DFT-r2SCAN gives interstitial Cl at the 30° Shockley partial in Si (Fd-3m) (Burgers vector 1/6⟨112⟩, line along ⟨110⟩, glide plane (111), core structure: glide set, with its core atoms paired along the line, one defect per 15.4 Å of line) (remark: not checked against measurements) an ε(+1/0) − E_VBM in the bulk of 0.74 eV.
DFT-r2SCAN predicts that the As vacancy at the Ga core of the 30° Shockley partial in GaAs (F-43m) (Burgers vector 1/6⟨112⟩, line along ⟨110⟩, glide plane (111), core structure: glide set, with its core atoms paired along the line, one defect per 16.0 Å of line) (remark: not checked against measurements) has an ε(+1/-1) − E_VBM in the bulk of 0.57 eV and an ε(-1/-3) − E_VBM in the bulk of 0.81 eV.